| Formula | Space group | System | Functional | Result |
|---|---|---|---|---|
| barium strontium germanide (BaSrGe) | Pnma, orthorhombic | - | r2SCAN | density 4.51 g/cm³; energy above competing phases -15 meV/atom; cohesive energy 3.23 eV/atom |
| nickel vanadium antimonide (Ni2VSb) | Cmcm, orthorhombic | - | r2SCAN | formation energy -0.1 eV per atom |
| calcium magnesium tin telluride (Ca3MgSnTe5) | P3m1, trigonal | - | r2SCAN | shear modulus 24 GPa; Young's modulus 61 GPa |
| tungsten molybdenum boride (WMo2B3) | Cmcm, orthorhombic | - | r2SCAN | formation energy -0.5 eV per atom |
| copper molybdate-III | P-1, triclinic | - | r2SCAN+U | largest atomic moment 0.66 μB; magnetisation 0.00 T; lead of parallel spins over the best other order -21 meV per magnetic atom |
| molybdenum gallium boride (Mo2GaB2) | Pmmn, orthorhombic | - | r2SCAN, at 300 K with vibrations | volume at 300 K with vibrations by r2SCAN 11.17 Å³ per atom |
| Ba2CdAs2 | Pnma | neutral Cd vacancy, Cd-rich | r2SCAN | formation energy 2.0 eV |
| magnesium zinc ruthenium oxide (Mg31Zn8RuO40) | Cmmm, orthorhombic | - | r2SCAN | bulk modulus 174 GPa |
| Sr4W3O13 | P-1 | - | HSE06 | volume 16 Å³ per atom |
| indium gallium aluminum arsenide (In2Ga3AlAs6) | P1, triclinic | - | r2SCAN+rVV10 | formation energy -0.4 eV per atom |
| lanthanum scandium germanide (LaScGe) | I4/mmm, tetragonal | (001) surface | PBEsol | surface energy 0.7 J/m² |
| Ti-V-Tc compound TiV2Tc2 | P4/mmm, tetragonal | - | r2SCAN | density 8.22 g/cm³; energy above competing phases 18 meV/atom; cohesive energy 5.77 eV/atom; states at Fermi level 0.49 per eV per atom |
| Ca2GeO4 | Pbam | (111) surface | r2SCAN | ionization energy 4.7 eV |
| lanthanum aluminum germanide (La7Al4Ge6) | Cmmm, orthorhombic | (010) surface | r2SCAN | surface energy 0.7 J/m² |
| Sn3GaNi4TaHf3 | P-42m, tetragonal | - | r2SCAN | magnetic moment 0.0 μB per atom |
| cesium scandium oxide (CsSc3O5) | P-6m2, hexagonal | - | r2SCAN | volume 14 Å³ per atom |